Calculated properties

compound & case & method & remark & NQCC C_Q for ¹⁷O [MHz] \\
\hline
amorphous InGaZnO4 of low density (5.24 g/cm³) & O atom (bonded to 2 Ga; 2.74 Å from the defect) at an O vacancy (charge +2; the missing O was bonded to 1 In, 1 Ga and 1 Zn; nearest metals In at 2.2 Å, Zn at 2.7 Å, Ga at 2.8 Å, Zn at 3.0 Å and Zn at 3.2 Å) & HSE06 on r2SCAN geometries & such values missed their lab check; a learned potential made the glass & 4.74 \\